At the PBEsol level, NbAsP (space group P4/nmm, no. 129) (same cell size and shape as HfAsP) shows a near-Fermi-level density of states (DOS, window half-width ≈ 0.2 eV) of 0.434 states/eV per atom, an orientationally averaged unscreened plasma frequency of 4.443 eV, a bare in-plane plasma frequency ωp,ab of 4.928 eV, a bare c-axis plasma frequency ωp,c of 3.263 eV, an orientation-averaged ρλ product of 13.97 10⁻¹⁶ Ω m² and a ρλ perpendicular to the c-axis of 11.52 10⁻¹⁶ Ω m².